Simulation summary

In4Te3S, two-dimensional (2D) nanosheet
functional: LDA
remark: doubtful: it includes the strain energy of another functional's geometry
enthalpy of mixing from the two-dimensional end members InS and InTe of the same structure type: 7.181 meV/atom